Calculated properties

## Ga<sub>4</sub>HfRh<sub>5</sub> in P4/mmm, No. 123
r²SCAN results
bare Drude plasma energy: 4.28 eV
minimum unscreened plasma energy over polarizations: 3.93 eV
first (lowest) plasmon energy: 20.00 eV
percentage of solar radiation absorbed by an opaque slab: 46 %
light transmittance τ<sub>v</sub> of a 10 nm layer: 26 %
hyperbolic bandwidth: 0.00 eV

## Cu<sub>2</sub>MgSi<sub>2</sub>Th in P-3m1, No. 164
r²SCAN results
density of states at the Fermi energy including spin-orbit interaction: 0.19 per eV per atom

## BiFe2ScO6 in R3
r²SCAN+U results
conduction-band density-of-states effective mass: 29 m_0
effective density of states for electrons at T = 300 K: 3.9e+21 per cm³
energy offset of the next same-spin conduction band: 0.04 eV
absolute energy difference between the majority- and minority-spin conduction band edges: 0.09 eV
effective hole mass: 2.5 m_0
valence band DOS mass: 2.3 m_0

## kesterite-type Cu<sub>2</sub>GeSe<sub>4</sub>Zn
r²SCAN results
electron effective mass: 0.08 m_0

## CaSe<sub>2</sub>Te<sub>2</sub>Y<sub>2</sub> in P2/m, No. 10
r²SCAN+rVV10 results
single-crystal elastic constant C44: 27.8 GPa
single-crystal elastic constant C55: 30.3 GPa
single-crystal elastic constant C66: 32.0 GPa
single-crystal elastic constant C15: -9.8 GPa
single-crystal elastic constant C25: 9.0 GPa
single-crystal elastic constant C35: -5.0 GPa

## AlNb<sub>3</sub>Ti<sub>4</sub> in P4/mmm, No. 123
r²SCAN results
plasma frequency: 3.29 eV
root-mean-square Fermi velocity: 2.67 ×10⁵ m/s
ρ<sub>0λ</sub> product: 13.4 ×10⁻¹⁶ Ω m²
ω<sub>p</sub>,min: 3.26 eV
highest plasma frequency ω<sub>p</sub> in any direction: 3.37 eV
ρλ product along the best axis: 12.3 ×10⁻¹⁶ Ω m²

## HoPr<sub>2</sub>Rb<sub>3</sub>Te<sub>6</sub> in C2/m, No. 12
r²SCAN+rVV10 shifted to the HSE06 gap results
n(589 nm, E ⊥ ab): 2.59
RI at 589 nm (along b): 2.90
refractive index at 589 nm for light polarized along a: 2.90

## GaHfV in P4/nmm, No. 129
r²SCAN results
G: 56.7 GPa
Young's modulus (Y): 149 GPa
Poisson ratio: 0.31
ρ<sub>calc</sub>: 9.82 g/cc
inverse volume compressibility: 131 GPa
Ranganathan–Ostoja-Starzewski anisotropy index: 8.9

## Br<sub>6</sub>GeMgRb<sub>2</sub> in Fm-3m, No. 225
r²SCAN+rVV10 results
E_above_hull: 41 meV/atom
cohesive energy: 3.12 eV/atom
ρ<sub>calc</sub>: 3.96 g/cc

## Ca<sub>2</sub>FSb in Cmce, No. 64
HSE results
computed direct gap E<sub>g</sub>^dir: 1.67 eV
computed fundamental gap including spin–orbit effects: 1.58 eV
computed spin-orbit-corrected direct band-gap energy: 1.64 eV

## CaHfZn in P4/nmm, No. 129
r²SCAN results
Hf quadrupolar coupling constant C<sub>Q</sub> (absolute value): 1505 MHz
highest Hf NQR frequency: 322 MHz
V<sub>zz</sub>(Zn): -1.09 ×10²¹ V/m²
η of the EFG at Zn: 0.00
Zn quadrupolar coupling constant C<sub>Q</sub> (absolute value): 3.20 MHz
highest Zn NQR frequency: 0.961 MHz

## Nb2RuB2 in P4/mnc
r²SCAN results
ρλ figure of merit along the worst transport axis: 16.7 ×10⁻¹⁶ Ω m²